Computed values

With r2SCAN+rVV10, we obtain for CrSiTe3 (R-3) an E_exf per unit area of 17.4 meV/Å^2 and an E_exf (no vdW term) of 3.72 meV/Å^2.